crystal & symmetry & method & remark & directional harmonic mean hole mass ⟨1/m$_h$*⟩⁻¹ [m_0] \\
\hline
HfSr$_6$O$_8$ & Fm$\bar{3}$m & DFT-PBEsol & doubtful & 1.271 \\